DFT results

r2SCAN gives a neutral aluminum vacancy (7-fold site) in monoclinic Ca2Al3Si4 (calcium aluminum silicide) in P2_1 (36-site supercell, all Δμ = 0 relative to the elemental phases) (remark: doubtful) a formation energy of -0.3 eV.

PBEsol predicts that a neutral niobium vacancy (site 1 of 2) in distorted-rutile niobium(IV) oxide in I4_1/a (48-atom supercell, Nb-rich conditions) (remark: doubtful) has a formation energy of 2.7 eV.

HSE06 predicts that a neutral mercury-on-strontium antisite in rhombohedral SrHgO2 (strontium mercury oxide) in R-3m (28-site supercell, all Δμ = 0 relative to the elemental phases) (remark: doubtful: it includes the strain energy of another functional's geometry) has a formation energy of 6.2 eV.

PBEsol+D3(BJ) gives a neutral Se vacancy (site 2 of 7) in MgZn6Se7 in R3m (42-atom cell, from the pure elements) (remark: doubtful: it includes the strain energy of another functional's geometry) a formation energy of 3.8 eV.

LDA predicts that a neutral selenium vacancy (site 4 of 4) in monoclinic Sn3Ge5Se5Te3 in Cm (32-site supercell, all Δμ = 0 relative to the elemental phases) (remark: doubtful: it includes the strain energy of another functional's geometry) has a formation energy of 2.3 eV.

r²SCAN+D3(BJ)-ATM predicts that a neutral zirconium-on-gold antisite in cubic intermetallic Zr6AuGa in Pm-3 (32-site supercell, all Δμ = 0 relative to the elemental phases) has a formation energy of 2.8 eV.

r2SCAN gives a neutral oxygen vacancy (site 3 of 3) in monoclinic BaPtAs2O8 in C2/m (36-site supercell, all Δμ = 0 relative to the elemental phases) a formation energy of 2.4 eV.

HSE06 gives a neutral Sb-on-Br antisite in CsSrSbBr6 in P312 (27-atom cell, from the pure elements) (remark: doubtful: it includes the strain energy of another functional's geometry) a formation energy of 3.4 eV.